Calculated properties

a shorted capacitor of wurtzite Al0.86Sc0.14N (0001) between Ir(111) electrodes, 8 cation planes thick, ordered alloy with zigzag chains of the rarer cation, fcc Ir strained to fit the film, abrupt single-domain model, at the interface that the polarization points toward by r2SCAN+rVV10 (remark: not checked against measurements) → areal density of contacts from the film's Al to the electrode's Ir 19.7 per nm², shortest length of contacts from the film's Al to the electrode's Ir 2.52 Å, mean length of contacts from the film's Al to the electrode's Ir 2.79 Å, areal density of contacts from the film's Sc to the electrode's Ir 6.6 per nm², shortest length of contacts from the film's Sc to the electrode's Ir 2.64 Å, mean length of contacts from the film's Sc to the electrode's Ir 3.13 Å